Simulation summary

Q: What does r²SCAN give for VTa2Si (I-42m, #121)?
A: The atomic volume is 15.7 Å³ per atom.